Task: estimate the vdW-DF-cx result for Rh3Sb (I4/mmm).
Answer: density of states N(E) averaged over approximately E_F ± 0.2 eV 1.419 states/eV per atom and average Fermi velocity 2.319 10⁵ m/s

Q: What does GGA-PBEsol give for rhombohedral Ta2AlC (No. 166)?
A: The density of states N(E) averaged over approximately E_F ± 0.2 eV is 0.653 states/eV per atom, the average Fermi velocity is 4.074 10⁵ m/s, the intraband plasma frequency ω_p (isotropic average) is 5.147 eV, the in-plane Drude plasma frequency is 5.206 eV, the Drude plasma energy ħω_p along the c axis is 5.027 eV and the directionally averaged resistivity–mean free path product is 9.092 10⁻¹⁶ Ω m².

Q: What does r²SCAN give for PbO2 (C2/m) (+2% uniaxial strain along [010])?
A: The density of states N(E) averaged over approximately E_F ± 0.2 eV is 0.158 states/eV per atom, the strain energy is 2.757 meV per atom and the uniaxial normal stress (compression negative) is 2.911 GPa.

Task: estimate the r2SCAN+SOC result for trigonal Hf3TiP4 (No. 156) (pressurized to 7.5 GPa).
Answer: density of states N(E) averaged over approximately E_F ± 0.2 eV 0.261 states/eV per atom

Task: estimate the GGA-PBEsol result for orthorhombic TaIrNi (No. 44).
Answer: density of states N(E) averaged over approximately E_F ± 0.2 eV 0.662 states/eV per atom, average Fermi velocity 3.117 10⁵ m/s, G_Hill 87.96 GPa, E_Hill 238.3 GPa, intraband plasma frequency ω_p (isotropic average) 3.915 eV and directionally averaged resistivity–mean free path product 13.52 10⁻¹⁶ Ω m²

Q: What does r²SCAN give for trigonal PbSi3 (No. 156) (at the lattice parameters of SnSi3)?
A: The density of states N(E) averaged over approximately E_F ± 0.2 eV is 0.150 states/eV per atom and the average Fermi velocity is 3.809 10⁵ m/s.

Q: What does GGA-PBEsol give for TiIrPtFe (Pmmm)?
A: The density of states N(E) averaged over approximately E_F ± 0.2 eV is 0.850 states/eV per atom, the average Fermi velocity is 3.395 10⁵ m/s, the spin polarization ratio near the Fermi energy is -17.89 %, the G_Hill is 133.2 GPa, the E_Hill is 332.2 GPa and the maximum local spin moment is 2.120 μB.

Task: estimate the r²SCAN result for Sc2SbSe (P4/mmm).
Answer: density of states N(E) averaged over approximately E_F ± 0.2 eV 0.459 states/eV per atom and average Fermi velocity 5.464 10⁵ m/s

Task: estimate the r2SCAN+SOC result for orthorhombic InGa2Zn (No. 47).
Answer: density of states N(E) averaged over approximately E_F ± 0.2 eV 0.349 states/eV per atom and average Fermi velocity 10.36 10⁵ m/s

Q: What does GGA-PBEsol give for triclinic AlGe (No. 2)?
A: The density of states N(E) averaged over approximately E_F ± 0.2 eV is 0.055 states/eV per atom.

Q: What does r2SCAN+SOC give for YRuIr (Imma)?
A: The density of states N(E) averaged over approximately E_F ± 0.2 eV is 0.921 states/eV per atom.

Task: estimate the GGA-PBEsol result for Nb3Ta2Mo2 (R-3m).
Answer: density of states N(E) averaged over approximately E_F ± 0.2 eV 0.920 states/eV per atom, G_Hill 54.71 GPa, E_Hill 151.3 GPa, elastic constant C11 275.9 GPa, elastic constant C12 188.5 GPa and elastic constant C13 175.2 GPa

Q: What does r²SCAN give for beta1-Cu3Al (No. 225)?
A: The density of states N(E) averaged over approximately E_F ± 0.2 eV is 0.255 states/eV per atom and the average Fermi velocity is 12.23 10⁵ m/s.

Q: What does GGA-PBEsol give for rhombohedral Mo3N2 (No. 166)?
A: The density of states N(E) averaged over approximately E_F ± 0.2 eV is 0.548 states/eV per atom, the G_Hill is 160.3 GPa, the E_Hill is 416.9 GPa, the elastic constant C11 is 561.9 GPa, the elastic constant C12 is 245.6 GPa and the elastic constant C13 is 205.1 GPa.

Q: What does LAK give for Hf4AgCu (P4/mmm)?
A: The density of states N(E) averaged over approximately E_F ± 0.2 eV is 0.411 states/eV per atom.

Task: estimate the r2SCAN+SOC result for rhombohedral Y4Ga2Al (No. 166).
Answer: density of states N(E) averaged over approximately E_F ± 0.2 eV 0.851 states/eV per atom

Task: estimate the BEEF-vdW result for In2S (Cmcm).
Answer: density of states N(E) averaged over approximately E_F ± 0.2 eV 0.242 states/eV per atom

Task: estimate the DFT-LDA result for monoclinic TaAl (No. 11).
Answer: density of states N(E) averaged over approximately E_F ± 0.2 eV 0.494 states/eV per atom and average Fermi velocity 4.280 10⁵ m/s

Task: estimate the r2SCAN+D3(BJ)-ATM result for tetragonal Ti5Nb3 (No. 123).
Answer: density of states N(E) averaged over approximately E_F ± 0.2 eV 1.678 states/eV per atom

Task: estimate the r2SCAN+rVV10 result for cubic V3Fe (No. 223) (-1.5% biaxial strain parallel to (001)).
Answer: density of states N(E) averaged over approximately E_F ± 0.2 eV 0.741 states/eV per atom, strain energy 8.747 meV per atom and mean in-plane stress σ_∥ (positive = tensile) -7.899 GPa

Task: estimate the vdW-DF2 result for monoclinic Ti4SiO (No. 10).
Answer: density of states N(E) averaged over approximately E_F ± 0.2 eV 0.991 states/eV per atom

Q: What does LDA (VWN) give for hexagonal Mn3Ge (P63/mmc) (-2.25% uniaxial strain along [0001])?
A: The density of states N(E) averaged over approximately E_F ± 0.2 eV is 1.502 states/eV per atom, the spin polarization ratio near the Fermi energy is -19.80 % and the maximum local spin moment is 2.050 μB.
When unstrained Mn3Ge (hexagonal, P63/mmc) is measured, the ordered moment is 2 μB (for Mn, neutron diffraction).

Q: What does r²SCAN give for cubic RuSi2 (No. 225)?
A: The density of states N(E) averaged over approximately E_F ± 0.2 eV is 0.692 states/eV per atom and the average Fermi velocity is 6.018 10⁵ m/s.

Q: What does TM give for rhombohedral Ti2AlC (No. 166)?
A: The density of states N(E) averaged over approximately E_F ± 0.2 eV is 0.353 states/eV per atom, the average Fermi velocity is 3.928 10⁵ m/s, the intraband plasma frequency ω_p (isotropic average) is 3.601 eV, the in-plane Drude plasma frequency is 4.191 eV, the Drude plasma energy ħω_p along the c axis is 1.945 eV and the directionally averaged resistivity–mean free path product is 17.65 10⁻¹⁶ Ω m².